First-principles data

formula	space group	system	method	remark	result
Si2W	I4/mmm	germanium on the tungsten sublattice at the (110) stacking fault, displacement vector 1/4[1-11]	RPBE on r2SCAN geometries	not checked against measurements	segregation energy at the site closest to the fault plane (negative = bound) -0.257 eV; segregation energy at the lowest-energy site near the fault (negative = bound) -0.361 eV
InGaZnO4 quenched into the amorphous state at 270 K ps⁻¹	-	Zn atom (neighbours O at 1.95, 2.01 and 2.08 Å; H at 1.64 Å; nearest metal Zn at 3.01 Å; 1.64 Å from the defect) at interstitial H (charge -1; as H on metal; nearest metals Zn at 1.6 Å, Zn at 1.8 Å, In at 2.7 Å, Zn at 3.2 Å and Zn at 3.6 Å)	DFT-r2SCAN	not checked against measurements; a learned potential made the glass; the structure isn't a minimum in HSE06; usually not the lowest form at this charge; without the cell's charged background, about 0.2 eV higher per unit of positive charge; with the core hole its sign may differ	ΔEB(Zn 1s, initial state) with respect to the pristine-film Zn average 0.23 eV; initial-state ΔBE(Zn 1s) vs. the same atom without the defect 0.24 eV
[MoOF3(H2O)2] in water	-	distorted octahedron, spin multiplicity 2	ωB97M-V/SMD//B3LYP-D4 with no outer waters	-	energy of the highest occupied molecular orbital -9.216 eV; lowest unoccupied molecular orbital (LUMO) energy (state may be diffuse) -0.089 eV; continuum solvation free energy ΔG_solv -144.0 kJ mol⁻¹; electric dipole moment (μ) 12.85 D
amorphous In-Ga-Zn-O (In:Ga:Zn = 5:1:6)	-	In atom (bonded to 6 O; 3.30 Å from the defect) at interstitial H (charge -1; as H on metal; nearest metals Zn at 1.9 Å, In at 2.0 Å, In at 2.2 Å, Zn at 3.2 Å and Ga at 3.3 Å)	DFT-r2SCAN	such values missed their lab check, which had only other elements; a learned potential made the glass; usually not the lowest form at this charge	QCC C_Q for In-115 189 MHz; asymmetry parameter of the nuclear quadrupole interaction 0.44
isolated system of one neutral gold atom and one neutral bismuth atom	-	lowest-energy electronic solution found, classical scattering integral over the repulsive part of the pair potential, Bi impact on Au at rest, energy as E_lab	scalar-relativistic r2SCAN	not checked against measurements	Sn at 206 eV 642 eV Å²; Sn at 618 eV 1300 eV Å²; Sn at 2061 eV 2550 eV Å²; Sn at 6183 eV 4400 eV Å²
the gas-phase reaction HfCp2Cl2 + B(OH)(OSiH3)2 → Hf(OB(OSiH3)2)Cp2Cl + HCl	-	second reactant: a molecular model of boron's hydroxyl; surface modeled: silica	PBE0-D3(BJ)//ωB97X-D3(BJ)	not checked against measurements	ΔHr(T = 298 K) 23.8 kJ mol⁻¹
reaction Co(CH3CH(CH2)NC(CH3)NCH(CH3)CH3)(iPr-amd)* → Co(iPr-amd)* + CH3CH(CH2)NC(CH3)NCH(CH3)CH3* on Al/Co-terminated CoAl(110)	-	iPr-amd: N,N'-diisopropylacetamidinate	rev-vdW-DF2	this method puts whole depositions too far uphill; the program warned about an electronic state	ΔrE for separately adsorbed species -0.95 eV
solution-phase equilibrium [Mg(OH)(H2O)5]⁺ ⇄ [Mg(OH)2(H2O)4] + H⁺ (solvent: water)	-	-	PBE0-D3(BJ)/SMD//B3LYP-D4 with no outer waters and a literature proton hydration energy	the same calculation in ωB97M-V/SMD missed its lab check; the method's mean absolute error on like measurements is 4.1 log units	ionisation constant pKa at 25 °C 17.8